DFT results

Task: estimate the HSE06 result for Au3AgZn4 (space group R-3m).
Answer: D(E) averaged from about 0.2 eV below to about 0.2 eV above E_F 0.216 states/eV per atom

Q: What does r²SCAN give for Ca2Sn2AsP (space group P4mm)?
A: The E_f is -0.9 eV atom⁻¹.

Q: What does r²SCAN give for Li5PO (space group P4/mmm) (remark: without LO-TO splitting)?
A: The highest Γ-point phonon frequency is 593 cm⁻¹.

Task: estimate the LDA (VWN) result for SrZn4Si3 (space group P4/mmm) (at the lattice parameters of CaZn4Si3).
Answer: D(E) averaged from about 0.2 eV below to about 0.2 eV above E_F 0.211 states/eV per atom

Q: What does r²SCAN give for Hf2TiVN2 (space group Pm)?
A: The λ_ep is 0.345 and the electron mean free path at 300 K is 4.506 nm.

Task: estimate the PBEsol+DMFT result for TiWPt6 (space group P-6m2).
Answer: calculated band gap 0.0 eV

Task: estimate the SevenNet-l3i5 (machine-learned potential) result for Ti4Mn (space group I4/m).
Answer: lowest optical phonon frequency at Γ (imaginary shown as negative) 86.10 cm⁻¹

Q: What does r²SCAN-L give for SrYAuSe3 (space group Cmcm)?
A: The mean atomic volume is 26 Å3/atom.

Q: What does PBEsol give for MgYSn2 (space group P4/mmm)?
A: The c13 is 44.14 GPa, the c33 is 110.7 GPa, the c44 is 29.33 GPa, the VRH Poisson's ratio is 0.312, the longitudinal wave velocity of the polycrystalline aggregate is 3.983 km s⁻¹ and the polycrystalline transverse sound velocity is 2.083 km s⁻¹.

Q: What does MACE-MPA-0 (machine-learned potential) give for K2AgIrCl6 (space group P-3m1)?
A: The mean atomic volume is 29 Å3/atom.

Q: What does r²SCAN give for ZnSiSe3 (space group R-3)?
A: The mean atomic volume is 22 Å3/atom.

Task: estimate the HSE06 result for Ta2AuAl (space group P4/mmm).
Answer: calculated band gap 0.0 eV

Q: What does HSE06 give for Mg3Mn2HgTe6 (space group P3m1) (remark: not the ground state)?
A: The mean atomic volume is 34 Å3/atom.

Task: estimate the SCAN+rVV10 result for ordered In0.25Al0.75P (space group P-4m2) (at p = 0.5 GPa).
Answer: calculated minimum direct band gap 1.842 eV

Q: What does HSE06 give for ScHfZr2 (space group P4/mmm)?
A: The bulk elastic modulus is 83 GPa.

Q: What does LDA give for Cu4SnPbTe6 (space group Cm)?
A: The E_f is -0.1 eV atom⁻¹.